Computed values

Calculations on Sn2V [I4/mcm] with SevenNet-l3i5 (machine-learned potential) yield a relative energy vs. the P6422 polymorph of -269.1 meV/atom.
Calculations on alpha-cristobalite aluminium phosphate with LDA yield a relative energy vs. the P6422 polymorph of -11.78 meV/atom.
With OFR2, we obtain for Al2Ta [Fddd] (remark: doubtful: it includes the strain energy of another functional's geometry) a relative energy vs. the P6422 polymorph of -24.79 meV/atom.